Calculated properties

Task: estimate the r2SCAN+rVV10//rev-vdW-DF2 result for the reaction Ru(cymene)(tmm)* → Ru(cyclo[C(CH(CH3)2)CHCHC(CH2)CHCH])(tmm)* + H* on Ru(0001) precovered with 7.5 CO per nm² (1.59 nm² cell, cymene: p-cymene, tmm: trimethylenemethane) (remark: the same calculation in rev-vdW-DF2 missed its lab check on clean surfaces' barriers).
Answer: activation barrier relative to the adsorbed reactant 0.51 eV and change in transition-state energy from the clean surface, with both energies relative to the gas 0.21 eV